First-principles data

* HfGe3O8 (No. 12): PBEsol energy of formation -2.19 eV/atom